Computed values

Q: What does WC give for monoclinic CoNi4Cu5 in C2/m, no. 12?
A: The magnetic moment per atom is 0.33 Bohr magnetons per atom.

Task: estimate the r2SCAN result for orthorhombic Ti2WNi in Cmmm, no. 65.
Answer: Poisson's ratio from the Hill-averaged bulk and shear moduli 0.353, longitudinal acoustic velocity (polycrystalline average) 5.201 km s⁻¹, polycrystalline shear wave velocity 2.478 km s⁻¹ and Debye temperature from elastic constants 338.7 K

Q: What does HSE12s give for a hexagonal Hf3PtAl3Ge2(10-10) slab in P-62m, no. 189 (film thickness 5.9 Å) (remark: doubtful: it includes the strain energy of another functional's geometry)?
A: The surface energy per unit area is 1.40 J m-2.

Task: estimate the HSE06 result for monoclinic K2CdGeSe2S2 in C2, no. 5.
Answer: average distance d_avg from Se to the 2 nearest atoms 2.538 angstrom and average distance d_avg from S to the 2 nearest atoms 2.411 angstrom

Q: What does HSE06 give for an orthorhombic HfTi2N2(0 1 0) slab in Immm, no. 71 (film thickness 8.2 Å)?
A: The calculated band gap is 0.00 eV.

Q: What does PBEsol give for a Zn atom occupying a Co lattice site (Zn_Co) (site 4 of 4) in trigonal Co2AgCu2 in P3m1, no. 156 (dopant: Zn, 8.33%)?
A: The lattice constant a is 2.592 angstrom, the c-axis length is 21.02 angstrom, the mean dopant–neighbour distance over the 12 closest atoms is 2.567 angstrom and the ΔV_atom/V_atom is 0.636 %.

Task: estimate the HSE06 result for the (10-10) surface of NiAuIn2 in P-3m1 (10.8 Å film).
Answer: calculated band gap 0.00 eV

Task: estimate the optB88-vdW result for a rhombohedral CaIrO3(0001) slab in R-3, no. 148 (film thickness 14.5 Å).
Answer: work function 4.73 eV